Ga3AlO6 in R3 (-3% biaxial strain parallel to (0001)) was studied in PBE, where its average electron effective mass equals 0.28 m0. cubic perovskite barium zirconate (+1.5% biaxial strain parallel to (001)) was studied in PBE, where its average electron effective mass equals 0.51 m0. Cd3MgSn2O8 in Pm (-1% biaxial strain parallel to (100)) was studied in PBEsol, where its average electron effective mass equals 0.18 m0. GaB7N8 in Imm2 was studied in r2SCAN+D3(BJ), where its average electron effective mass equals 0.62 m0. CdSnO2 in P4mm was studied in rev-vdW-DF2, where its average electron effective mass equals 0.38 m0. SnPb3O4 in I4mm (-1.2% biaxial strain parallel to (001)) was studied in SCAN, where its average electron effective mass equals 0.32 m0. Within PBEsol, TlAu3O2 in P-3m1 (remark: doubtful: the gap is so narrow that the bands may be inverted) is found to have an average electron effective mass of 0.30 m0. Si2CGe in I-42d (+1% biaxial strain parallel to (001)) was studied in PBEsol (remark: doubtful: the gap is so narrow that the bands may be inverted), where its average electron effective mass equals 0.24 m0. Within r²SCAN, wurtzite ZnO in P63mc is found to have an average electron effective mass of 0.19 m0. Experimentally, it has an electron mass of 0.24 m_e (298 K). Within PBEsol, NaInI2O6 in Pc is found to have an average electron effective mass of 1.06 m0. Within PBEsol, CdV2O6 (cadmium metavanadate) in C2/m (in the ZnV2O6 lattice) (remark: doubtful) is found to have an average electron effective mass of 5.55 m0. Within PBE, ScLuAl2O6 in P-3m1 is found to have an average electron effective mass of 0.41 m0. CdZnHf4O10 in Amm2 (on the lattice of CdZnGe4O10) was studied in r²SCAN, where its average electron effective mass equals 0.50 m0. BaSrHfSnO6 in F-43m was studied in SCAN, where its average electron effective mass equals 0.36 m0. Within SCC-DFTB (tight binding), hexagonal diamond silicon (+3% biaxial strain parallel to (0001)) is found to have an average electron effective mass of 0.07 m0. As measured, unstrained Si (phase not stated) has an electron mass of 0.19 m_e (light electrons (smaller of two masses)). Pb2ZrTiO6 in Imm2 was studied in PBE, where its average electron effective mass equals 0.93 m0.